Simulation summary

perovskite superlattice with SrTiO₃ and SrZrO₃ layered parallel to the (110) plane, 2/2 SL, zero-stress cell, space group 7 (Pc), pseudocubic frame, a ≤ b, single domain at 0 K, mechanically clamped / DFT (LDA) (remark: the same calculation in r2SCAN+rVV10 missed its lab check; the cell is polar, so this may be a frozen ferroelectric's response; omits the quantum motion that keeps real SrTiO3 non-polar) / minimum eigenvalue of the total (electronic + ionic) dielectric tensor 32.4 / second-largest principal static dielectric constant 57.8 / largest eigenvalue of the static dielectric tensor 72.5
perovskite CaTiO3 with 1 Na for Ca and 1 Nb for Ti in 8 formula units, one quasi-random cell, stress-free, space group P1, pseudocubic axes a ≤ b ≤ c, single domain at 0 K and fixed strain / DFT (LDA) (remark: the same calculation in r2SCAN+rVV10 missed its lab check; the perovskite cell's tilts and polarity may come from its cation order; the cell is polar, so this may be a frozen ferroelectric's response; r2SCAN+rVV10 overestimates undoped CaTiO3's permittivity) / minimum eigenvalue of the total (electronic + ionic) dielectric tensor 99.9 / second-largest principal static dielectric constant 150 / largest eigenvalue of the static dielectric tensor 236
anatase-type TiO₂ with Ti-site co-doping by 1 Nd and 1 Ta per 16 formula units, lowest-energy arrangement found, σ = 0, space group Pm, anatase reference axes with a ≤ b, monodomain at 0 K, constant strain / DFT (LDA) (remark: the same calculation in r2SCAN+rVV10 missed its lab check; a very soft mode makes the permittivity uncertain along one axis; functionals disagree over twofold along one direction; functionals disagree on whether it's polar; the cell is polar, so this may be a frozen ferroelectric's response) / minimum eigenvalue of the total (electronic + ionic) dielectric tensor 23.5 / second-largest principal static dielectric constant 38.1 / largest eigenvalue of the static dielectric tensor 325
SrZrO₃ perovskite with 2 N on O sites and 1 oxygen vacancy per 8 f.u., lowest-energy configuration found, zero stress, space group P1, pseudocubic axes a ≤ b ≤ c, single-domain response at 0 K and constant strain / r2SCAN+rVV10 with PBEsol's Born charges and ε∞ (remark: this method missed its lab check; the cell is polar, so this may be a frozen ferroelectric's response) / minimum eigenvalue of the total (electronic + ionic) dielectric tensor 27.9 / second-largest principal static dielectric constant 31.7 / largest eigenvalue of the static dielectric tensor 39.0
B1-MgO/B1-ZnO (110) superlattice, 2 and 1 cation planes in turn, stress-free, space group Immm, pseudocubic axes a ≤ b, single domain at 0 K and fixed strain / DFT (PBEsol) (remark: not checked against measurements; r2SCAN+rVV10 misses the rise in permittivity seen in real (Be,Mg)O films) / minimum eigenvalue of the total (electronic + ionic) dielectric tensor 13.2 / second-largest principal static dielectric constant 13.7 / largest eigenvalue of the static dielectric tensor 14.9
a (110) superlattice of perovskite BaTiO3 and BaZrO3, 2 and 2 cation planes in turn, stress-free, space group Pma2, pseudocubic axes a ≤ b, single domain at 0 K and fixed strain / DFT (PBEsol) (remark: the same calculation in r2SCAN+rVV10 missed its lab check; the cell is polar, so this may be a frozen ferroelectric's response) / minimum eigenvalue of the total (electronic + ionic) dielectric tensor 32.8 / second-largest principal static dielectric constant 89.8 / largest eigenvalue of the static dielectric tensor 108
perovskite SrHfO₃ containing 2 K-for-Sr substitution(s) and 1 O vacancy among 8 formula units, lowest-energy configuration found, zero stress, space group Pm, pseudocubic axes a ≤ b ≤ c, single-domain response at 0 K and constant strain / DFT (PBEsol) (remark: the same calculation in r2SCAN+rVV10 missed its lab check) / minimum eigenvalue of the total (electronic + ionic) dielectric tensor 26.0 / second-largest principal static dielectric constant 27.9 / largest eigenvalue of the static dielectric tensor 31.3
SrZrO₃ (perovskite, 8 f.u.) with W-for-Zr substitution (×1) and Sr vacancy (×1), lowest-energy configuration found, zero stress, space group P1, pseudocubic axes a ≤ b ≤ c, single-domain response at 0 K and constant strain / DFT (LDA) (remark: the same calculation in r2SCAN+rVV10 missed its lab check; the cell is polar, so this may be a frozen ferroelectric's response) / minimum eigenvalue of the total (electronic + ionic) dielectric tensor 30.4 / second-largest principal static dielectric constant 39.0 / largest eigenvalue of the static dielectric tensor 44.0
perovskite BaTiO3 with 1 Cd for Ba in 8 formula units, stress-free, space group Cm, pseudocubic axes a ≤ b ≤ c, single domain at 0 K and fixed strain / r2SCAN+rVV10 with PBEsol's Born charges and ε∞ (remark: this method missed its lab check; functionals disagree over twofold along one direction; functionals give different space groups; the cell is polar, so this may be a frozen ferroelectric's response) / minimum eigenvalue of the total (electronic + ionic) dielectric tensor 23.5 / second-largest principal static dielectric constant 207 / largest eigenvalue of the static dielectric tensor 244
perovskite SrHfO3 with 1 Bi for Sr and 1 K for Sr in 8 formula units, lowest arrangement found, stress-free, space group Pm, pseudocubic axes a ≤ b ≤ c, single domain at 0 K and fixed strain / r2SCAN+rVV10 with PBEsol's Born charges and ε∞ (remark: this method missed its lab check; the cell is polar, so this may be a frozen ferroelectric's response) / minimum eigenvalue of the total (electronic + ionic) dielectric tensor 31.2 / second-largest principal static dielectric constant 34.5 / largest eigenvalue of the static dielectric tensor 48.9
rutile TiO2 with 1 Gd for Ti and 1 Ta for Ti in 16 formula units, lowest arrangement found, stress-free, space group Cm, the ideal rutile cell's axes a ≤ b, single domain at 0 K and fixed strain / r2SCAN+rVV10 with PBEsol's Born charges and ε∞ (remark: this method missed its lab check; the rutile cell can't hold a distortion that may lower it; a very soft mode makes the permittivity uncertain along one axis; functionals disagree on how polar it is; the cell is polar, so this may be a frozen ferroelectric's response; undoped rutile TiO2 comes out much too soft) / minimum eigenvalue of the total (electronic + ionic) dielectric tensor 172 / second-largest principal static dielectric constant 290 / largest eigenvalue of the static dielectric tensor 385
perovskite BaZrO3 with 1 Sc for Zr and 1 Nb for Zr in 8 formula units, lowest arrangement found, stress-free, space group C2/m, pseudocubic axes a ≤ b ≤ c, single domain at 0 K and fixed strain / DFT (LDA) (remark: the same calculation in r2SCAN+rVV10 missed its lab check) / minimum eigenvalue of the total (electronic + ionic) dielectric tensor 52.7 / second-largest principal static dielectric constant 55.9 / largest eigenvalue of the static dielectric tensor 64.8
SrZrO₃ (perovskite, 8 f.u.) with Ca-for-Zr substitution (×1) and O vacancy (×1), lowest-energy configuration found, zero stress, space group P1, pseudocubic axes a ≤ b ≤ c, single-domain response at 0 K and constant strain / DFT (LDA) (remark: the same calculation in r2SCAN+rVV10 missed its lab check; a very soft mode makes the permittivity uncertain along one axis; the cell is polar, so this may be a frozen ferroelectric's response) / minimum eigenvalue of the total (electronic + ionic) dielectric tensor 28.1 / second-largest principal static dielectric constant 32.6 / largest eigenvalue of the static dielectric tensor 46.6
CaTiO₃ (perovskite, 8 f.u. cell, 1 C in place of Ti), zero-stress equilibrium, P1 structure, pseudocubic a ≤ b ≤ c, single domain, 0 K, fixed strain / r2SCAN+rVV10 with PBEsol's Born charges and ε∞ (remark: this method missed its lab check; the cell is polar, so this may be a frozen ferroelectric's response; r2SCAN+rVV10 overestimates undoped CaTiO3's permittivity) / minimum eigenvalue of the total (electronic + ionic) dielectric tensor 72.5 / second-largest principal static dielectric constant 86.6 / largest eigenvalue of the static dielectric tensor 94.7
Ruddlesden-Popper Sr₅Ti₄O₁₃ with 4 Sr replaced by Ca per 2 formula units, lowest-energy arrangement found, stress-free relaxation, SG C2221, a ≤ b per the ideal Ruddlesden-Popper cell, single domain at 0 K with strain fixed / r2SCAN+rVV10 with PBEsol's Born charges and ε∞ (remark: this method missed its lab check; functionals disagree over twofold along one direction) / minimum eigenvalue of the total (electronic + ionic) dielectric tensor 49.8 / second-largest principal static dielectric constant 249 / largest eigenvalue of the static dielectric tensor 295